| Formula | Case | Method | Remark | Result |
|---|---|---|---|---|
| a free-standing (110) film of 8 cation layers cut from tetragonal (P42/nmc) HfO2 | indexed on a 3.6 × 3.6 × 5.2 Å cell, with 2 × (O replaced by 2 F) on each face per 26 Å² cell | r2SCAN on r2SCAN+rVV10 geometries | not checked against measurements; it may have no barrier to the lower form; only metastable | surface formation energy (mean of both faces, relative to the crystal and free HF and H2O at 0 K) -1.65 J/m^2; E_form referenced to monoclinic P21/c bulk and free molecular HF and H2O at 0 K -188.1 meV per cation; substitution energy per O replaced with 2 F, relative to the clean slab, with HF as reactant and H2O as by-product (negative if exothermic) -2.850 eV; absolute electrostatic potential energy difference between the vacuum regions on either side of the slab 0.03 eV |
| unsupported (111) nanosheet comprising 2 cationic layers of orthorhombic Pca21-ZrO2 | P along c, adsorption of 1 OH⁻ on the P+ surface and 1 H⁺ on the P− surface per 46 Å² | r2SCAN+rVV10 | not checked against measurements | surface formation energy (mean of both faces, relative to the crystal and free H2O at 0 K) 1.16 J/m^2; energy with respect to the bulk monoclinic (P21/c) phase and isolated H2O at 0 K 860.9 meV per cation; bulk energy difference ΔE, parent phase minus monoclinic (P21/c) phase 34.8 meV per cation; energy of reaction of the pristine film with H2O, per charge pair formed on its faces (negative if exothermic) -1.687 eV |
| unsupported 6-cation-layer Hf0.5Zr0.5O2 (010) slab cleaved from the centrosymmetric orthorhombic Pbcn phase | indices in the a, b, c = 4.9, 5.7, 5.2 Å setting, Hf/Zr alternating plane by plane, after adsorption of 2 H2O per side per 26 Å² cell | HSE06 on r2SCAN+rVV10 geometries | the same calculation in r2SCAN+rVV10 missed its lab check; it may have no barrier to the lower form; only metastable | surface formation energy (mean of both faces, relative to the crystal and free H2O at 0 K) -0.02 J/m^2; binding energy per adsorbed H2O relative to the pristine film (negative for favorable binding) -1.082 eV |